[r²SCAN] TiCa2O4 (I4/mmm): average volume per atom = 12 Å³/atom
[r2SCAN+rVV10] Na24Er7GaBr48 (P-1): average volume per atom = 28 Å³/atom
[r2SCAN+rVV10] LaIn2Bi (P4/mmm): average volume per atom = 28 Å³/atom
[r²SCAN] Ag24Cu23P (P4mm), NM calculation: average volume per atom = 14 Å³/atom